## gaseous HfEt(NMe2), name: (dimethylamido)(ethyl)hafnium
ωB97M-V without VV10//ωB97X-D3(BJ) results
remark: the spin-orbit correction may lower a closed shell slightly too much
μ: 1.40 D

## gaseous MoO(Si(OH)3)F3
ωB97X-D3(BJ) results
dipole moment μ: 1.21 D

## gaseous Co(CO)2(NO)(PMe3)
PBE0-D3(BJ) results
electric dipole moment: 5.03 D
highest occupied molecular orbital (HOMO) energy: -6.07 eV
calculated HOMO/LUMO gap, ΔE$_{H}$-L: 4.93 eV
zero point energy: 365.9 kJ mol⁻¹
standard entropy S° at 298 K: 509 J/(mol K)
calculated harmonic wavenumber of the strongest IR absorption band: 1885 cm^-1

## gaseous GaCl2(OSiH3)
PBE0-D3(BJ) results
electric dipole moment: 0.56 D
highest occupied molecular orbital (HOMO) energy: -9.07 eV
calculated HOMO/LUMO gap, ΔE$_{H}$-L: 7.17 eV
zero point energy: 83.9 kJ mol⁻¹
standard entropy S° at 298 K: 392 J/(mol K)
calculated harmonic wavenumber of the strongest IR absorption band: 972 cm^-1